compound & symmetry & system & method & remark & result \\
\hline
Cd$_{2}$B$_{2}$SiO$_{7}$ & P$\bar{4}$2$_{1}$m & - & SCAN & - & hole effective mass m$_{h}$* harmonically averaged over directions 3.934 m_e \\
Zn$_{2}$Sn$_{2}$SiO$_{8}$ & C2/m & lattice fixed to that of Cd$_{2}$Sn$_{2}$SiO$_{8}$ & PBEsol+D3(BJ) & doubtful & hole effective mass m$_{h}$* harmonically averaged over directions 4.180 m_e \\
boron phosphide & P6$_{3}$/mmc & -1.5% (0001) biaxial strain & r2SCAN+rVV10 & - & hole effective mass m$_{h}$* harmonically averaged over directions 0.323 m_e; total energy per atom referenced to zero strain 12.78 meV/atom; ⟨σ$_{∥}$⟩ (tension positive) -7.966 GPa \\
Mg4CdHgSn2Se8 & Pm & - & AK13 & doubtful & hole effective mass m$_{h}$* harmonically averaged over directions 1.285 m_e \\
NaAg$_{2}$AlF$_{6}$ & Fm$\bar{3}$m & under 4.5 GPa pressure & GLLB-SC & doubtful & hole effective mass m$_{h}$* harmonically averaged over directions 3.100 m_e \\
silver tetracyanoborate & P$\bar{4}$3m & - & HSE06 hybrid DFT & doubtful & hole effective mass m$_{h}$* harmonically averaged over directions 5.077 m_e \\
BaSrS$_{2}$O$_{8}$ & P$\bar{3}$m1 & - & r2SCAN meta-GGA & doubtful & hole effective mass m$_{h}$* harmonically averaged over directions 2.878 m_e \\
Cs$_{2}$PbTe$_{2}$ & Ibam & +2.4% (001) biaxial strain & GGA-PBEsol & doubtful & hole effective mass m$_{h}$* harmonically averaged over directions 0.918 m_e \\
C$_{4}$H$_{12}$P$_{10}$S$_{8}$ & P$\bar{1}$ & - & r2SCAN+D3(BJ) & - & hole effective mass m$_{h}$* harmonically averaged over directions 0.783 m_e; VRH shear modulus G 10.05 GPa; aggregate Young's modulus Y (VRH) 24.62 GPa; Poisson's ratio (Voigt–Reuss–Hill average) 0.224 \\
RbAuH$_{2}$S$_{2}$ & Pm & - & r2SCAN meta-GGA & doubtful & hole effective mass m$_{h}$* harmonically averaged over directions 1.901 m_e \\
CsPbCoH$_{6}$ & Cm & - & MGGAC & doubtful & hole effective mass m$_{h}$* harmonically averaged over directions 2.798 m_e \\
tin carbide & P6$_{3}$mc & -0.8% [11$\bar{2}$0] uniaxial strain & optB88-vdW & - & hole effective mass m$_{h}$* harmonically averaged over directions 0.263 m_e; total energy per atom referenced to zero strain 0.753 meV/atom; uniaxial tensile stress (negative in compression) -1.818 GPa \\
Rb$_{2}$PbCl$_{4}$ & C2/m & - & GGA-PBEsol & doubtful & hole effective mass m$_{h}$* harmonically averaged over directions 1.911 m_e \\
Hf$_{4}$ZrS$_{6}$Se$_{4}$ & P3m1 & under 1 GPa pressure & HLE16 & - & hole effective mass m$_{h}$* harmonically averaged over directions 0.404 m_e \\
C$_{6}$H$_{6}$IP & P2$_{1}$/m & under 2 GPa pressure & r2SCAN+D3(BJ) & - & hole effective mass m$_{h}$* harmonically averaged over directions 1.627 m_e \\
K$_{2}$CaHfSe$_{4}$ & P2/m & - & r2SCAN meta-GGA & - & hole effective mass m$_{h}$* harmonically averaged over directions 0.473 m_e \\